Computed values

Q: What does LAK + Landauer transport give for the hcp Ru(0001) / 4 atomic planes of bcc Mo(110) / hcp Ru(0001) junction (bottom/middle/top, surface cell ratio 15:14:15, ε_max = 1.8%, in-plane rotation of close-packed rows between adjacent crystals 11° (lower interface), 11° (upper interface)) (remark: the same calculation in r2SCAN missed its lab check on sharp joins of pure metals; an idealized interface)?
A: The AR is 1.47 fΩ m², the mean electron reflection probability is 71.2 % and the Landauer G/A is 0.4843 ×10¹⁵ S/m².

Task: estimate the transition-state theory on r2SCAN+rVV10 (no better than guessing on published processes) result for the initial uptake of MoCl5 after the inhibitor imidazole (100 Pa; a layer with a one-molecule gap in each cell wherever it stays) on bare Mo(110) versus amorphous Si3N4 with 4.3 NH2 and 4.3 NH per nm² (precursor at 10 Pa) (remark: this method missed its lab check on sticking probabilities; first steps on ideal surfaces, not a film's selectivity; one patch of a glass that a learned potential made; the slab has a lower form; this approach missed its lab check on selectivity; uptake on Mo(110) may be too high; uptake on Si3N4 is rough).
Answer: log10 of the relative uptake rate on Mo(110) versus Si3N4 at 250 °C 0.0, log10 of the relative uptake rate on Mo(110) versus Si3N4 at 400 °C 0.1 and log10 of the relative uptake rate on Mo(110) versus Si3N4 at 550 °C 0.5